Calculated properties

substitutional Sb on Si sites at the Σ11 (113)[1-10] symmetric tilt grain boundary of fluorite-type NiSi2, lowest-energy site, one solute atom per 0.72 nm²; DFT-r2SCAN; distance from the Sb solute to the nearest Ni atom: 2.54 Å; distance from the Sb solute to the nearest Si atom: 2.77 Å; Bader charge of solute Sb: 0.40 e; Sb solute Voronoi volume: 18.9 Å3